Relaxed structures from a DFT study of the reaction CoCl2* → CoCl* + Cl* on Si-terminated CoSi2(111) precovered with 9.0 Cl per nm²

They can include metastable forms and reference structures, such as a clean host or a free molecule. Learned potentials proposed many of the starting structures, and made any amorphous part.

A slab (Cl10Co36Si72), relaxed in rev-vdW-DF2 with the first 54 atoms held:
118
Lattice="11.3475 0 0 -5.6737 9.8272 0 0 0 27.5" pbc="T T F"
Si 0 2.184 6
Si 3.783 2.184 6
Si 7.565 2.184 6
Si -1.891 5.46 6
Si 1.891 5.46 6
Si 5.674 5.46 6
Si -3.782 8.735 6
Si 0 8.735 6
Si 3.783 8.735 6
Co 1.891 1.092 6.772
Co 5.674 1.092 6.772
Co 9.456 1.092 6.772
Co 0 4.368 6.772
Co 3.783 4.368 6.772
Co 7.565 4.368 6.772
Co -1.891 7.643 6.772
Co 1.891 7.643 6.772
Co 5.674 7.643 6.772
Si 0 0 7.544
Si 3.783 0 7.544
Si 7.565 0 7.544
Si -1.891 3.276 7.544
Si 1.891 3.276 7.544
Si 5.674 3.276 7.544
Si -3.783 6.552 7.544
Si 0 6.552 7.544
Si 3.783 6.552 7.544
Si 1.891 1.092 9.088
Si 5.674 1.092 9.088
Si 9.456 1.092 9.088
Si 0 4.368 9.088
Si 3.783 4.368 9.088
Si 7.565 4.368 9.088
Si -1.891 7.643 9.088
Si 1.891 7.643 9.088
Si 5.674 7.643 9.088
Co 0 0 9.861
Co 3.783 0 9.861
Co 7.565 0 9.861
Co -1.891 3.276 9.861
Co 1.891 3.276 9.861
Co 5.674 3.276 9.861
Co -3.783 6.552 9.861
Co 0 6.552 9.861
Co 3.783 6.552 9.861
Si 0 2.184 10.633
Si 3.783 2.184 10.633
Si 7.565 2.184 10.633
Si -1.891 5.46 10.633
Si 1.891 5.46 10.633
Si 5.674 5.46 10.633
Si -3.782 8.735 10.633
Si 0 8.735 10.633
Si 3.783 8.735 10.633
Si 1.922 3.266 12.149
Si -1.9 3.292 12.168
Si 5.698 3.297 12.182
Si -3.772 6.545 12.191
Si 0.009 6.549 12.165
Si 3.825 6.547 12.171
Si -5.646 9.793 12.168
Si -1.891 9.803 12.175
Si 1.899 9.814 12.164
Co 0.013 2.179 12.903
Co 1.935 5.436 12.917
Co 3.796 2.193 12.952
Co 7.576 2.181 12.969
Co -1.886 5.486 12.983
Co 5.689 5.482 13.002
Co -0.012 8.716 13.005
Co 3.816 8.725 12.983
Co -3.773 8.699 13.051
Si 1.897 1.103 13.584
Si 5.674 1.096 13.598
Si 9.47 1.095 13.592
Si 0.006 4.366 13.561
Si 1.908 7.627 13.566
Si 3.828 4.363 13.742
Si 7.571 4.367 13.751
Si -1.9 7.633 13.829
Si 5.683 7.639 13.828
Si -0.065 2.133 15.193
Si 1.913 5.364 15.166
Si 3.789 2.178 15.263
Si 7.542 2.243 15.316
Si -1.935 5.485 15.313
Si 5.682 5.487 15.337
Si -0.049 8.678 15.328
Si 3.797 8.71 15.297
Si -3.79 8.668 15.362
Co 5.682 1.041 15.829
Co 1.868 1.077 15.82
Co 9.391 1.068 15.835
Co -0.008 4.334 15.798
Co 1.875 7.577 15.8
Co 7.552 4.366 16.046
Co 3.795 4.349 16.092
Co -1.925 7.634 16.263
Co 5.676 7.672 16.25
Si 1.793 3.212 16.505
Si 0.09 6.454 16.518
Si 3.676 6.538 16.538
Si -1.851 3.233 16.647
Si 1.873 9.752 16.636
Si -0.03 0.104 16.689
Si 3.753 0.081 16.69
Si 5.675 3.17 16.718
Si -3.805 7.263 17.498
Cl 7.499 5.251 18.159
Cl 2.722 3.953 18.297
Cl -0.78 7.053 18.371
Cl 4.522 7.124 18.392
Cl -0.04 0.539 18.72
Cl 3.775 0.497 18.722
Cl -1.465 3.363 18.703
Cl 1.93 9.674 18.718
Cl 5.851 2.858 18.781
Cl -3.807 7.938 19.483
